{"formula": "a shorted capacitor of wurtzite Al0.67Sc0.33N (0001) on Pt(111) and under Pd(111)", "case": "8 cation planes thick, ordered alloy with zigzag chains of the rarer cation, fcc Pt and fcc Pd strained to fit the film, abrupt single-domain model, polarized away from the top interface, at the interface that the polarization points away from", "xc": "r2SCAN+rVV10", "remark": "not checked against measurements", "Al(film)–Pd(electrode) contacts per unit interface area [per nm²]": 21.7, "smallest interatomic separation between film-side Al and electrode-side Pd [angstrom]": 2.97, "⟨d⟩ of Al(film)–Pd(electrode) contacts [angstrom]": 3.00}
{"formula": "gas-phase abstraction Cu(P(CH3)3)Cp + CH3 → Cu(P(CH2)(CH3)2)Cp + CH4", "xc": "ωB97M-V//ωB97X-D3(BJ)", "Eckart tunnelling factor κ at 100 °C for the highest TS": 14, "Eckart tunnelling factor κ at 200 °C for the highest TS": 4.5, "Eckart tunnelling factor κ at 300 °C for the highest TS": 2.7, "Eckart tunnelling factor κ at 400 °C for the highest TS": 2}
{"formula": "Y-V co-doped m-HfO2 (P21/c), 6.25 cat% Y and 6.25 cat% V", "case": "fully relaxed, single Hf28Y2V2O64 SQS", "xc": "HSE06 on r2SCAN+rVV10 geometries", "remark": "not checked against measurements", "HOMO energy relative to the polar Pca2_1 phase, anion-aligned [eV]": 0.04, "ΔE_C relative to the polar Pca21 phase (aligned at the anions) [eV]": 0.11}
{"formula": "In substituting for Si in free-standing monolayer WSi2N4", "xc": "dielectric-dependent range-separated hybrid r2SCAN", "lowest-energy charge state for a mid-gap Fermi level [e]": -1, "most positive stable charge state [e]": 0.00, "q_min (stable charge states) [e]": -2}
{"formula": "Ga vacancy near the pseudomorphic Al0.5Ga0.5N/GaN(0001) interface", "case": "1.0 Å inside GaN from its Ga-polar (0001) interface with Al0.5Ga0.5N (interface 1), bonded to 4 N", "xc": "HSE06", "remark": "one site in one model; the defect moves or rebonds away from this site", "M_tot (spin) for charge state +2 [μ_B]": 1, "minimum N–N distance across the vacancy (q = +2) [angstrom]": 1.42, "peak single-atom spin from Hirshfeld population analysis, on N, in the +2 charge state [μ_B]": 0.43}
{"formula": "In-Ga-Zn oxide (amorphous, 3:2:1 metal atomic ratio)", "case": "O atom (neighbours Zn at 1.90 Å (which has 4 O), In at 2.08 Å (5 O), In at 2.10 Å (6 O)), defect-free quenched configuration #6, spectral broadening 1 eV, measured ZnO peak used as the energy calibration standard", "xc": "r2SCAN with a full core hole", "remark": "such values missed their lab check; a learned potential made the glass", "O K-edge absorption onset at a cross section of 0.25 Mb [eV]": 531.06, "normalized first moment of the O K-edge XAS spectrum over 528–548 eV [eV]": 538.49, "photon energy of the 1st of 2 absorption maxima at the oxygen K edge [eV]": 532.5, "energy of the 2nd of 2 peaks in the O K-edge XANES [eV]": 539.8}
{"formula": "H-transfer step from adsorbed CH3CH2C(O)CHCCCH to the Ir(100) surface, CH3CH2C(O)CHCCCH* → CH2CH2C(O)CHCCCH* + H*", "xc": "optB88-vdW//rev-vdW-DF2", "remark": "not checked against measurements", "ΔE_rxn (species adsorbed separately) [eV]": -0.32}
{"formula": "4H-SiC", "sg": "P63mc", "case": "Au on Si's site, 4H polytype, charge -2, spin 1/2, on the hexagonal site of Si, about Cs symmetry, nucleus: Si with 4 C at 1.82 to 1.90 Å, 3.1 Å from the atom with the most spin, mean of 4 alike", "xc": "PBEsol on HSE06 geometries", "site spin magnetisation (Voronoi-cell integration) [electrons]": 0.005}
{"formula": "O diffusion along the coincidence interface of Mo(110) with N-terminated WC-type TaN(0001)", "case": "matched at 15:14 surface cells, rotated by 0.4°, TaN strained by 1.4% and -0.7%", "xc": "r2SCAN", "remark": "this method missed its lab check; an idealized interface; metastable, as the host can rebuild around the defect", "E_m(O_i) along [-111] [eV]": 2.24, "E_m(O_i) along [1-12] [eV]": 1.92}
{"formula": "InGaZnO4", "sg": "P2/m", "case": "Si on Ga's site next to a vacancy of Ga, with its cations ordered, net spin 1 μB at charge +1 and 0 μB at charge 0", "xc": "HISS", "remark": "one charge is never the lowest (negative U)", "ΔQ (+1/0) [amu^½ Å]": 3.35, "maximum atomic displacement between charge states +1 and 0 [angstrom]": 0.23}
{"formula": "amorphous SiO2 surface with 4.1 OH groups per nm²", "case": "band of the C-C stretch of CH bonded to two C and Ru (the lower in wavenumber of 2 such; one mode per cell) at the reacting site before the step O-H* + O-Ru(C5H5)* → (O)2Ru* + CpH (earlier: RuCp2 binds at O-H and loses Cp as CpH), simulation cell of 1.5 nm²", "xc": "r2SCAN+rVV10", "remark": "one small patch, and a learned potential made the glass", "mean length of the bonds involved in the stretch [angstrom]": 1.435, "Cartesian harmonic force constant k coupling the two atoms along their bond [eV/Å²]": 27.5, "share of the assigned vibration in the band [%]": 77}
{"formula": "rhombohedral BaTiO3", "case": "Co substituting for Ba (Co_Ba)", "xc": "HSE06", "nearest-neighbour Co–O distance, charge state +3 [angstrom]": 1.84, "Co off-site displacement, q = +3 [angstrom]": 1.39, "nearest-neighbour Co–O distance, charge state 0 [angstrom]": 2.03, "Co off-site displacement, q = 0 [angstrom]": 1.13, "nearest-neighbour Co–O distance, charge state -1 [angstrom]": 2.04, "Co off-site displacement, q = -1 [angstrom]": 1.04}